| crystal | case | functional | remark | log10 of the net rate per site in s⁻¹ at 150 °C, ignoring competing reactions | log10 of the net rate per site in s⁻¹ at 250 °C, ignoring competing reactions | log10 of the net rate per site in s⁻¹ at 350 °C, ignoring competing reactions | log10 of the net rate per site in s⁻¹ at 450 °C, ignoring competing reactions |
|---|---|---|---|---|---|---|---|
| methylated a-SiO2 (SiOCH model) with 2.8 Si-CH3 and 1.4 OH per nm² | reaction Ru(acac)2(CO)2 → Ru(acac)2(CO)* + CO (Ru(acac)2(CO)2 = bis(acetylacetonato)dicarbonylruthenium), supercell area 1.45 nm², p_gas = 10 Pa | transition-state theory on optB88-vdW//r2SCAN+rVV10 | r2SCAN+rVV10 missed its lab check on sticking probabilities; one patch of a glass that a learned potential made; the slab may have a lower form; with estimated vibrations | -8.6 | -7.5 | -6.8 | -6.3 |